Calculated properties

ordered Ga₀.₈Al₀.₂As(010) (Cm, no. 8), 8.1 Å thick film
functional: DFT (r2SCAN)
E_vac − E_VBM: 5.31 eV

Pd₅Ge (C2/m, no. 12), silver-on-palladium substitution (next to 2 Ge and 9 Pd), site fraction 1/30
functional: DFT (r2SCAN)
density of states N(E) averaged over approximately E_F ± 0.4 eV: 0.601 states/eV per atom

MoTe₂, aluminum-on-molybdenum substitution in a sheet, site fraction 1/12
functional: DFT (r2SCAN)
substitution energy: 2.07 eV

AlZn₂Nb (P4/mmm, no. 123), neutral nitrogen interstitial, simulation box of 32 atoms
functional: vdW-DF-cx
density of states N(E) averaged over approximately E_F ± 0.4 eV: 0.294 states/eV per atom

delafossite InCuO₂, selenium-on-oxygen substitution, site fraction 1/14
functional: DFT (PBEsol)
substitution energy: 3.15 eV

La7Ir3 (P63mc), neutral H interstitial, 40-atom cell
functional: hybrid DFT (HSE06)
density of states N(E) averaged over approximately E_F ± 0.4 eV: 0.836 states/eV per atom

BiAgSrSe₃ (P2₁/m, no. 11), antimony-on-bismuth substitution, site fraction 1/4
functional: DFT (r2SCAN)
substitution energy: 0.53 eV

CsAgBr2, (100) film, about 10 Å thick, with Au for the outermost Ag
functional: DFT (PBEsol)
E_vac − E_VBM: 5.58 eV

Cu₂Ni₇(112̄0) (P3̄1m, no. 162), 6.4 Å thick film
functional: SevenNet-l3i5 (machine-learned potential)
E_surf: 2.09 J m⁻²

YSO(110) (Cmce, no. 64), 5.1 Å thick film
functional: hybrid DFT (HSE06)
E_vac − E_VBM: 5.40 eV

GaZnIrTi(110) (F4̄3m, no. 216), 8.6 Å thick film
functional: DFT (r2SCAN)
WF: 4.52 eV

WTaGe₂Si₂(110) (P4/mmm, no. 123), 11.6 Å thick film
functional: DFT-LDA
remark: doubtful
density of states N(E) averaged over approximately E_F ± 0.2 eV: 0.592 states/eV per atom

WCr2, (001) film, about 13 Å thick
functional: DFT (r2SCAN)
remark: doubtful
WF: 3.82 eV

ScRbGeCl₆(112̄0) (P312, no. 149), 6.7 Å thick film
functional: hybrid DFT (HSE06)
CBM depth below vacuum: 2.92 eV

Ga4BAs3Sb2 (R3m)
functional: hybrid DFT (HSE06)
theoretical lowest direct band-gap energy E_dir: 0.424 eV
orientationally averaged effective hole mass (harmonic average): 0.161 mₑ

Cu₇Pd₃ (P1̄, no. 2)
functional: HISS
density of states N(E) averaged over approximately E_F ± 0.4 eV: 0.201 states/eV per atom